Compound & Space group & Case & Functional & Remark & Result \\
\hline
HfVSi$_4$(010) & Amm2 & 8.9-Å-thick slab & DFT (r2SCAN) & - & density of electronic states g(E) within roughly 0.2 eV on either side of the Fermi level 0.455 states/eV per atom \\
RuAuGe2 & Pmn21 & (100) surface, 5.5 Å film & DFT (PBEsol) & - & density of electronic states g(E) within roughly 0.2 eV on either side of the Fermi level 0.552 states/eV per atom \\
Si3CSn2 & Imm2 & - & DFT (PBE) & - & density of electronic states g(E) within roughly 0.2 eV on either side of the Fermi level 0.132 states/eV per atom \\
NbWSe$_4$ & C2/m & sheet, 2-layer slab & DFT (LDA) & - & density of electronic states g(E) within roughly 0.2 eV on either side of the Fermi level 0.559 states/eV per atom \\
HfTiSi$_2$(100) & Pmn2$_1$ & 3.7-Å-thick slab & DFT (PBEsol) & - & density of electronic states g(E) within roughly 0.2 eV on either side of the Fermi level 0.727 states/eV per atom \\
HgLiTe(100) & Pnma & 11.8-Å-thick slab & DFT (r2SCAN) & doubtful: the cells may differ in a second way, such as a distortion that only some of them made, so their differences needn't come from the stated change & density of electronic states g(E) within roughly 0.2 eV on either side of the Fermi level 0.101 states/eV per atom \\
Ta$_2$W$_2$CN$_3$ & P3m1 & - & DFT (PBEsol) & - & density of electronic states g(E) within roughly 0.2 eV on either side of the Fermi level 0.251 states/eV per atom \\
LiAuAsCl(010) & Pmmn & 11.9-Å-thick slab & PBE+D3(BJ) & - & density of electronic states g(E) within roughly 0.2 eV on either side of the Fermi level 0.231 states/eV per atom \\
HfTiSi4 & F222 & (110) surface, 6.3 Å film & DFT (PBEsol) & - & density of electronic states g(E) within roughly 0.2 eV on either side of the Fermi level 0.534 states/eV per atom \\
WMoSi4 & C2/m & (100) surface, 3.9 Å film & DFT (PBEsol) & - & density of electronic states g(E) within roughly 0.2 eV on either side of the Fermi level 1.135 states/eV per atom \\
ZrTiSi$_2$(100) & Pmn2$_1$ & 5.6-Å-thick slab & DFT (LDA) & - & density of electronic states g(E) within roughly 0.2 eV on either side of the Fermi level 0.558 states/eV per atom \\
PdSn$_4$(110) & Ccce & 8.4-Å-thick slab & DFT (r2SCAN) & - & density of electronic states g(E) within roughly 0.2 eV on either side of the Fermi level 0.417 states/eV per atom \\
ZrTiN$_2$(100) & C2/m & 13.3-Å-thick slab & DFT (PBE) & - & density of electronic states g(E) within roughly 0.2 eV on either side of the Fermi level 0.379 states/eV per atom \\
Cr & Im-3m & (110) surface, 6.0 Å film & optB88-vdW & doubtful & density of electronic states g(E) within roughly 0.2 eV on either side of the Fermi level 1.203 states/eV per atom \\
calcium monosilicide (CaSi) & - & (100) film, thickness of about 11 Å, with substitution of the outermost Ca by Ba & DFT (r2SCAN) & - & density of electronic states g(E) within roughly 0.2 eV on either side of the Fermi level 0.666 states/eV per atom \\
InLiO(110) & P4/mmm & 4.1-Å-thick slab & DFT (PBE) & - & density of electronic states g(E) within roughly 0.2 eV on either side of the Fermi level 0.223 states/eV per atom \\
Zr$_2$Fe(101) & I4/mcm & 8.3-Å-thick slab & WC & - & density of electronic states g(E) within roughly 0.2 eV on either side of the Fermi level 1.277 states/eV per atom \\
AgCuAl$_3$(11$\bar{2}$0) & P3m1 & 4.2-Å-thick slab & DFT (PBEsol) & doubtful & density of electronic states g(E) within roughly 0.2 eV on either side of the Fermi level 0.356 states/eV per atom \\
CoPt(11$\bar{2}$0) & R$\bar{3}$m & 9.3-Å-thick slab & DFT (PBEsol) & - & density of electronic states g(E) within roughly 0.2 eV on either side of the Fermi level 1.185 states/eV per atom; spin polarization around the Fermi energy -66.00 %; largest atomic spin magnetic moment 2.041 Bohr magnetons \\
CaMnZn$_2$(100) & P4/nmm & 4.0-Å-thick slab & DFT (LDA) & - & density of electronic states g(E) within roughly 0.2 eV on either side of the Fermi level 0.707 states/eV per atom; spin polarization around the Fermi energy -43.49 %; largest atomic spin magnetic moment 3.316 Bohr magnetons \\
SrAl$_4$ & - & (100) film, thickness of about 11 Å, with substitution of the outermost Al by Sn & DFT (PBEsol) & - & density of electronic states g(E) within roughly 0.2 eV on either side of the Fermi level 0.460 states/eV per atom \\
AuAg & R$\bar{3}$m & - & DFT (PBE) & - & density of electronic states g(E) within roughly 0.2 eV on either side of the Fermi level 0.289 states/eV per atom; Fermi-surface average of v$_F$ 13.20 10⁵ m/s \\
D022 TaAl3 & I4/mmm & - & DFT (r2SCAN) & - & density of electronic states g(E) within roughly 0.2 eV on either side of the Fermi level 0.134 states/eV per atom \\
TiW(010) & Cmmm & 9.1-Å-thick slab & PBE+rVV10L & - & density of electronic states g(E) within roughly 0.2 eV on either side of the Fermi level 1.485 states/eV per atom \\
rock-salt TaC & Fm-3m & (001) surface, 11.1 Å film & DFT (LDA) & - & density of electronic states g(E) within roughly 0.2 eV on either side of the Fermi level 0.334 states/eV per atom \\
FeCo$_2$(0001) & P$\bar{3}$m1 & 12.3-Å-thick slab & DFT (LDA) & - & density of electronic states g(E) within roughly 0.2 eV on either side of the Fermi level 1.315 states/eV per atom; spin polarization around the Fermi energy -68.88 %; largest atomic spin magnetic moment 2.417 Bohr magnetons \\
face-centered cubic metallic silver & - & - & DFT (r2SCAN) & - & density of electronic states g(E) within roughly 0.2 eV on either side of the Fermi level 0.258 states/eV per atom; Fermi-surface average of v$_F$ 14.71 10⁵ m/s \\
D03 Fe$_3$Ni(110) & - & 7.9-Å-thick slab & DFT (PBEsol) & - & density of electronic states g(E) within roughly 0.2 eV on either side of the Fermi level 1.093 states/eV per atom; spin polarization around the Fermi energy -57.94 %; largest atomic spin magnetic moment 2.809 Bohr magnetons \\
LaCoSi(100) & P4/nmm & 8.1-Å-thick slab & vdW-DF-C09 & - & density of electronic states g(E) within roughly 0.2 eV on either side of the Fermi level 0.604 states/eV per atom; largest atomic spin magnetic moment 0.001 Bohr magnetons \\
NbMoN2 & P-6m2 & (11-20) surface, 7.4 Å film & AM05 & - & density of electronic states g(E) within roughly 0.2 eV on either side of the Fermi level 0.437 states/eV per atom \\
CuGaAl & - & (110) film, ~8 Å thick & DFT (LDA) & - & density of electronic states g(E) within roughly 0.2 eV on either side of the Fermi level 0.481 states/eV per atom \\
hcp zinc metal(0001) & - & 12.3-Å-thick slab & WC & - & density of electronic states g(E) within roughly 0.2 eV on either side of the Fermi level 0.168 states/eV per atom \\